At the MACE-MPA-0 (machine-learned potential) level, orthorhombic Sn3SiO (space group Cmcm) (remark: doubtful: it relaxed to a cell whose proportions differ from the given one's by over 8%; without LO-TO splitting) shows a highest zone-center phonon of 287 cm⁻¹.

At the DFT (r2SCAN) level, tetragonal SnAl4GeTe2 (space group I-4) (uniaxial strain ∥ [110]: +2.4%) shows a hole mass (harmonic mean over directions) of 0.223 m_e, an energy relative to the unstrained cell of 3.782 meV/atom and a uniaxial stress, positive in tension of 1.774 GPa.

At the hybrid DFT (HSE06) level, monoclinic Li3NaH4Se4 (space group P2) shows a volume of 20.0 Å³ per atom.

According to hybrid DFT (HSE06), tetragonal AlSr2BaO4F (space group I4/mcm) has an electron effective mass of 0.38 electron masses.

At the r²SCAN+rVV10 level, orthorhombic molybdenum trisulfide (space group Pnma) (under biaxial strain of -1.2% in the (001) plane) shows a lattice constant a of 14.74 Å, a lattice constant b of 4.366 Å, a lattice constant c of 5.978 Å, a density of 3.316 g/cm³, a mean distance to the nearest neighbour of 2.182 Å and a shortest distance from S to its first shell of neighbours of 2.106 Å.

At the AK13 level, cristobalite-type germanium dioxide (space group P4_12_12) (under biaxial strain of +0.8% in the (100) plane) shows an electron effective mass of 0.67 electron masses.

According to hybrid DFT (HSE06), orthorhombic In2NiAg3Au2 (space group Amm2) (fixed Au2Cu3NiIn2 cell) has a density of states within about 0.2 eV of the Fermi level of 0.261 states/eV per atom.

At the DFT (r2SCAN) level, NbS (space group P-6m2) (-0.75% uniaxial strain along [1-100]) shows a mean transverse strain of 0.191 %.